DFT results

formula	system	functional	a_iso(¹⁷O) [MHz]	A_dip(¹⁷O) (A∥ = A_iso + 2A_dip) [MHz]	¹⁷O quadrupole coupling constant [MHz]	quadrupolar asymmetry parameter ηQ	Voronoi spin population of the atom [electrons]	s-projected spin magnetization within the atom's PAW sphere [electrons]
monoclinic HfO2	carbon–lanthanum defect pair (C_O–La_Hf), charge -2, spin 1/2, on the O site with 4 Hf at a mean 2.20 Å, about C1 symmetry, nucleus: O with 2 Hf at 1.97 to 2.05 Å and 1 La at 2.27 Å, 4.43 Å from the atom with the most spin	HSE06	-10.3	-2.12	1.61	0.30	0.013	0.001